## LiHS (space group Pmc2_1, orthorhombic), -3% uniaxial strain along [010]
HSE06@PBE results
computed minimum direct band gap: 4.601 eV

## Ti3Nb2Ru5 (space group P2/m, monoclinic)
MACE-MPA-0 (machine-learned potential) results
volume per atom: 15.2 A^3/atom

## Pb3Cl5Br (space group Cmc2_1, orthorhombic), at 4.5 GPa
SCAN results
computed VBM–CBM gap: 3.05 eV

## TaNbP2 (space group Imm2, orthorhombic)
WC results
volume per atom: 15.6 A^3/atom